DFT results

When CuTe2Br (P21/c) is calculated with PBE+D3(BJ), the Br-site bond length averaged over the 2 nearest neighbours is 2.486 angstrom.